BaAu₂GeSe₄ (I222)
functional: MS-PBEl
remark: doubtful: it includes the strain energy of another functional's geometry
formation energy: -0.70 eV per atom

MgAgAsO₄ (Cmcm)
functional: DFT (r2SCAN)
volume: 12.0 Å³ per atom